Crystal & Theory & Remark & Result \\
\hline
amorphous Si79Mg13Al8 oxide & r2SCAN+rVV10 & a learned potential made the glass; this method failed its lab check; its conductivities tend to be low & Allen–Feldman thermal conductivity κ$_{AF}$ at T = 600 K 1.20 W/m-K \\
amorphous Al61La25Ti14 oxide & r2SCAN+rVV10 & a learned potential made the glass; this method failed its lab check; its conductivities tend to be low & Allen–Feldman thermal conductivity κ$_{AF}$ at T = 100 K 0.443 W/m-K; Allen–Feldman thermal conductivity κ$_{AF}$ at T = 150 K 0.650 W/m-K; Allen–Feldman thermal conductivity κ$_{AF}$ at T = 200 K 0.803 W/m-K; Allen–Feldman thermal conductivity κ$_{AF}$ at T = 250 K 0.915 W/m-K; Allen–Feldman thermal conductivity κ$_{AF}$ at T = 400 K 1.10 W/m-K; Allen–Feldman thermal conductivity κ$_{AF}$ at T = 500 K 1.16 W/m-K \\
melt-quenched amorphous 57.6ZrO$_2$-37.7SiO$_2$-4.7Ta$_2$O$_5$ (mol%) & r2SCAN+rVV10 & a learned potential made the glass; this method failed its lab check; its conductivities tend to be low & Allen–Feldman thermal conductivity κ$_{AF}$ at T = 100 K 0.397 W/m-K; Allen–Feldman thermal conductivity κ$_{AF}$ at T = 150 K 0.546 W/m-K; Allen–Feldman thermal conductivity κ$_{AF}$ at T = 200 K 0.653 W/m-K; Allen–Feldman thermal conductivity κ$_{AF}$ at T = 250 K 0.730 W/m-K; Allen–Feldman thermal conductivity κ$_{AF}$ at T = 400 K 0.863 W/m-K; Allen–Feldman thermal conductivity κ$_{AF}$ at T = 500 K 0.908 W/m-K \\
melt-quenched amorphous As$_{37}$Se$_{34}$Te$_{29}$ & r2SCAN+rVV10 & a learned potential made the glass; this method failed its lab check; its conductivities tend to be low & Allen–Feldman thermal conductivity κ$_{AF}$ at T = 100 K 0.125 W/m-K; Allen–Feldman thermal conductivity κ$_{AF}$ at T = 150 K 0.131 W/m-K; Allen–Feldman thermal conductivity κ$_{AF}$ at T = 200 K 0.133 W/m-K; Allen–Feldman thermal conductivity κ$_{AF}$ at T = 250 K 0.134 W/m-K; Allen–Feldman thermal conductivity κ$_{AF}$ at T = 400 K 0.136 W/m-K; Allen–Feldman thermal conductivity κ$_{AF}$ at T = 500 K 0.136 W/m-K \\
amorphous Sb26Ge8S66 & r2SCAN+rVV10 & a learned potential made the glass; this method failed its lab check; its conductivities tend to be low & Allen–Feldman thermal conductivity κ$_{AF}$ at T = 100 K 0.150 W/m-K; Allen–Feldman thermal conductivity κ$_{AF}$ at T = 150 K 0.166 W/m-K; Allen–Feldman thermal conductivity κ$_{AF}$ at T = 200 K 0.174 W/m-K; Allen–Feldman thermal conductivity κ$_{AF}$ at T = 250 K 0.178 W/m-K; Allen–Feldman thermal conductivity κ$_{AF}$ at T = 400 K 0.183 W/m-K; Allen–Feldman thermal conductivity κ$_{AF}$ at T = 500 K 0.185 W/m-K \\
amorphous Zr51La26Ti12Si11 oxide & r2SCAN+rVV10 & a learned potential made the glass; this method failed its lab check; its conductivities tend to be low & Allen–Feldman thermal conductivity κ$_{AF}$ at T = 600 K 0.961 W/m-K \\
melt-quenched amorphous 22In$_2$O$_3$-43.9ZnO-34.1SnO$_2$ (mol%) & r2SCAN+rVV10 & a learned potential made the glass; this method failed its lab check; its conductivities tend to be low & Allen–Feldman thermal conductivity κ$_{AF}$ at T = 600 K 0.875 W/m-K \\
melt-quenched amorphous 76.5SnO$_2$-23.5In$_2$O$_3$ (mol%) & r2SCAN+rVV10 & a learned potential made the glass; this method failed its lab check; its conductivities tend to be low & Allen–Feldman thermal conductivity κ$_{AF}$ at T = 100 K 0.442 W/m-K; Allen–Feldman thermal conductivity κ$_{AF}$ at T = 150 K 0.589 W/m-K; Allen–Feldman thermal conductivity κ$_{AF}$ at T = 200 K 0.691 W/m-K; Allen–Feldman thermal conductivity κ$_{AF}$ at T = 250 K 0.763 W/m-K; Allen–Feldman thermal conductivity κ$_{AF}$ at T = 400 K 0.876 W/m-K; Allen–Feldman thermal conductivity κ$_{AF}$ at T = 500 K 0.910 W/m-K \\
melt-quenched amorphous Ge$_{23}$Se$_{39}$Te$_{38}$ & r2SCAN+rVV10 & a learned potential made the glass; this method failed its lab check; its conductivities tend to be low & Allen–Feldman thermal conductivity κ$_{AF}$ at T = 600 K 0.132 W/m-K \\
amorphous As30Ge18Te52 & r2SCAN+rVV10 & a learned potential made the glass; this method failed its lab check; its conductivities tend to be low & Allen–Feldman thermal conductivity κ$_{AF}$ at T = 100 K 0.120 W/m-K; Allen–Feldman thermal conductivity κ$_{AF}$ at T = 150 K 0.125 W/m-K; Allen–Feldman thermal conductivity κ$_{AF}$ at T = 200 K 0.127 W/m-K; Allen–Feldman thermal conductivity κ$_{AF}$ at T = 250 K 0.128 W/m-K; Allen–Feldman thermal conductivity κ$_{AF}$ at T = 400 K 0.129 W/m-K; Allen–Feldman thermal conductivity κ$_{AF}$ at T = 500 K 0.129 W/m-K \\
melt-quenched amorphous Ge$_5$Te$_{85}$Se$_{10}$ & r2SCAN+rVV10 & a learned potential made the glass; this method failed its lab check; its conductivities tend to be low & Allen–Feldman thermal conductivity κ$_{AF}$ at T = 600 K 0.141 W/m-K \\
amorphous Ta66Nb18Zr11La5 oxide & r2SCAN+rVV10 & a learned potential made the glass; this method failed its lab check; its conductivities tend to be low & Allen–Feldman thermal conductivity κ$_{AF}$ at T = 600 K 0.851 W/m-K \\
melt-quenched amorphous Si$_{0.72}$Ba$_{0.28}$O$_{0.86}$N$_{0.573}$ & r2SCAN+rVV10 & a learned potential made the glass; this method failed its lab check; its conductivities tend to be low & Allen–Feldman thermal conductivity κ$_{AF}$ at T = 100 K 0.334 W/m-K; Allen–Feldman thermal conductivity κ$_{AF}$ at T = 150 K 0.469 W/m-K; Allen–Feldman thermal conductivity κ$_{AF}$ at T = 200 K 0.566 W/m-K; Allen–Feldman thermal conductivity κ$_{AF}$ at T = 250 K 0.637 W/m-K; Allen–Feldman thermal conductivity κ$_{AF}$ at T = 400 K 0.761 W/m-K; Allen–Feldman thermal conductivity κ$_{AF}$ at T = 500 K 0.805 W/m-K \\
melt-quenched amorphous Si$_{50}$N$_{17}$H$_{33}$ (1.855 g/cm3) & r2SCAN+rVV10 & a learned potential made the glass; this method failed its lab check; its conductivities tend to be low & Allen–Feldman thermal conductivity κ$_{AF}$ at T = 100 K 0.270 W/m-K; Allen–Feldman thermal conductivity κ$_{AF}$ at T = 150 K 0.355 W/m-K; Allen–Feldman thermal conductivity κ$_{AF}$ at T = 200 K 0.408 W/m-K; Allen–Feldman thermal conductivity κ$_{AF}$ at T = 250 K 0.443 W/m-K; Allen–Feldman thermal conductivity κ$_{AF}$ at T = 400 K 0.496 W/m-K; Allen–Feldman thermal conductivity κ$_{AF}$ at T = 500 K 0.512 W/m-K \\
melt-quenched amorphous 58.8PbO-17.6Bi$_2$O$_3$-23.5BaO (mol%) & r2SCAN+rVV10 & a learned potential made the glass; this method failed its lab check; its conductivities tend to be low & Allen–Feldman thermal conductivity κ$_{AF}$ at T = 600 K 0.361 W/m-K \\
amorphous Si64N36 at 2.818 g/cm³ & r2SCAN+rVV10 & a learned potential made the glass; this method failed its lab check; its conductivities tend to be low & Allen–Feldman thermal conductivity κ$_{AF}$ at T = 100 K 0.459 W/m-K; Allen–Feldman thermal conductivity κ$_{AF}$ at T = 150 K 0.682 W/m-K; Allen–Feldman thermal conductivity κ$_{AF}$ at T = 200 K 0.832 W/m-K; Allen–Feldman thermal conductivity κ$_{AF}$ at T = 250 K 0.933 W/m-K; Allen–Feldman thermal conductivity κ$_{AF}$ at T = 400 K 1.08 W/m-K; Allen–Feldman thermal conductivity κ$_{AF}$ at T = 500 K 1.13 W/m-K \\